[r²SCAN+rVV10] pristine Ru(0001), Cl atom (bonded to Nb, and to 2 Ru of the surface; one of 2 alike) of intact adsorbed NbCl5, coverage 0.99 per nm²: bond length Cl-Nb = 2.64 Å, shortest bond length Cl-Ru (to the surface) = 2.49 Å, longest bond length Cl-Ru (to the surface) = 2.54 Å, height above the adsorbate-free surface's top heavy atom = 2.1 Å
[r²SCAN+rVV10] clean RuAl(110) surface, Cl atom (in Cl3Nb; bonded to Nb, and to Ru of the surface) of reacted NbCl5 (split into Cl3Nb (on Al and Ru) and 2 × Cl (on Al and Ru)), coverage 1.00 per nm² (remark: other products may be lower): bond length Cl-Nb = 2.41 Å, bond length Cl-Ru (to the surface) = 2.43 Å, height above the adsorbate-free surface's top heavy atom = 2.6 Å
[r²SCAN+rVV10] bare Rh(111), Cl atom (bonded to Nb, and to 2 Rh of the surface; one of 2 alike) of intact adsorbed NbCl5, coverage 1.01 per nm² (remark: at best metastable, as a reacted form is lower): bond length Cl-Nb = 2.65 Å, shortest bond length Cl-Rh (to the surface) = 2.46 Å, longest bond length Cl-Rh (to the surface) = 2.50 Å, height above the adsorbate-free surface's top heavy atom = 2.1 Å